Calculated properties

Calculations on hübnerite (manganese tungstate) with PBE+U yield a net magnetization of 0.00 μB per atom.
Calculations on ordered Ga<sub>0.75</sub>Al<sub>0.25</sub>N [Pm] (at 16 gigapascals) with DFT (LDA) yield a directionally averaged hole effective mass (harmonic mean) of 0.645 m_0.
With DFT-PBEsol, we obtain for LiC [Immm] (+4.5% isotropic strain within the (001) plane) a lowest q = 0 optical phonon frequency ν<sub>opt</sub> (minus sign if imaginary) of 275.9 cm^-1.
Calculations on ordered GaSe<sub>0.5</sub>S<sub>0.5</sub> [P3m1] with MACE-MPA-0+D3(BJ) (machine-learned potential) yield an elastic stiffness c44 of 11.48 GPa.